Computed values

When MgP2 (space group P43212) is calculated with r2SCAN meta-GGA, the 1D u_rms(Mg) at 298 K is 0.111 Å and the 1D u_rms(P) at 298 K is 0.102 Å.
When ordered Ga₀.₅Al₀.₅Te (space group P-6m2) is calculated with r2SCAN+rVV10, the 1D u_rms(Ga) at 0 K is 0.047 Å, the 1D u_rms(Al) at 0 K is 0.057 Å and the 1D u_rms(Te) at 0 K is 0.043 Å.
We ran r2SCAN+rVV10 on HfZr₂S₆ (space group C2/m) (evaluated at temperature T = 300 K) and found that its median mean free path of heat-carrying phonons is 94 nm, its median group velocity of heat-carrying phonons is 3.2 km/s and its median relaxation time of heat-carrying phonons is 37 ps.
We ran r2SCAN meta-GGA on the In 3d core level of tetraindium tritelluride (space group Pnnm) (reference: indium, in space group 139) and found that its binding energy relative to the valence band maximum is 444.32 eV, its binding energy shift ΔEB is 0.42 eV, its core-level shift excluding final-state screening is -0.05 eV and its screening contribution to the core-level shift is 0.47 eV.
We ran HSE06 + SOC on holes in AgCuIn₂Te₂Se₂ (space group C2) and found that its maximum S²σ/τ at 300 K is 5.2 ×10¹⁰ W/(m K² s), its maximum S²σ/τ at 600 K is 20 ×10¹⁰ W/(m K² s) and its maximum S²σ/τ at 900 K is 38 ×10¹⁰ W/(m K² s).
When L12 Fe3Ga (space group Pm-3m) is calculated with DFT (PBEsol), the λep (minority spin) is 0.25 and the minority-spin transport electron-phonon coupling constant is 0.28.
When CoFeCrO₄ (space group Imma) is calculated with r2SCAN+U, the vibrational Helmholtz free energy at 50 K is 70 meV per atom, the vibrational Helmholtz free energy at 100 K is 69 meV per atom, the vibrational Helmholtz free energy at 200 K is 63 meV per atom, the vibrational Helmholtz free energy at 298 K is 49 meV per atom, the vibrational Helmholtz free energy at 600 K is -27 meV per atom and the vibrational Helmholtz free energy at 1000 K is -184 meV per atom.
We ran r2SCAN + SOC on holes in lithium hexafluorogermanate (space group P4₂/mnm) and found that its Seebeck coefficient S at T = 600 K and doping concentration 1e+18 cm⁻³ is 757 μV K⁻¹, its Seebeck coefficient S at T = 600 K and doping concentration 1e+19 cm⁻³ is 559 μV K⁻¹, its Seebeck coefficient S at T = 600 K and doping concentration 1e+20 cm⁻³ is 362 μV K⁻¹ and its Seebeck coefficient S at T = 600 K and doping concentration 1e+21 cm⁻³ is 179 μV K⁻¹.
When lanthanum iodide (space group Cmcm) is calculated with r2SCAN+rVV10, the formation energy from the elements is -1.77 eV/atom. In experiments on it, the formation enthalpy is -1.733 eV/atom (298 K).
When Ba₇Nb₃O₁₅ (space group P1) is calculated with HSE06 hybrid DFT, the high-frequency dielectric constant ε∞ is 3.96, the real part of the refractive index is 1.99, the optical anisotropy Δn is 0.088, the sub-bandgap reflectance is 0.109 and the electronic polarizability αe is 49.4 Å³ per formula unit.
When AlPSe₂S₂ (space group P222) is calculated with r2SCAN meta-GGA, the powder SHG coefficient is 1.71 pm/V, the max. d_SHG (all polarizations parallel) is 2.33 pm/V and the Miller's delta is 0.048 pm/V.
We ran r2SCAN + SOC on holes in cadmium diarsenide (space group I4₁22) (remark: The undoped crystal's own electrons and holes change the coefficient by 10 μV/K or more up to 10¹⁸ per cm³ at 600 K and up to 10¹⁹ at 900 K, and the second set's often at heavier doping and lower temperature too. Those values, of which some even have their sign reversed, hang on the gap, and on giving electrons and holes the same relaxation time. r2SCAN usually makes a gap too narrow. HSE06 gives these bands a gap of 0.93 eV) and found that its Seebeck coefficient S at T = 300 K and doping concentration 1e+18 cm⁻³ is 486 μV K⁻¹, its Seebeck coefficient S at T = 300 K and doping concentration 1e+19 cm⁻³ is 306 μV K⁻¹, its Seebeck coefficient S at T = 300 K and doping concentration 1e+20 cm⁻³ is 165 μV K⁻¹ and its Seebeck coefficient S at T = 300 K and doping concentration 1e+21 cm⁻³ is 44 μV K⁻¹.